{"formula": "Al3GaTe2Se2", "case": "ultrathin sheet", "xc": "r²SCAN", "remark": "doubtful: it includes the strain energy of another functional's geometry", "energy of mixing from Al2TeSe and Ga2TeSe as such sheets [meV/atom]": 11.06}
{"formula": "AlGaTeSe", "case": "ultrathin sheet", "xc": "PET-OMAD-S (machine-learned potential)", "remark": "doubtful: the cell and its end members may not have kept one structure", "energy of mixing from Al2TeSe and Ga2TeSe as such sheets [meV/atom]": -3.459}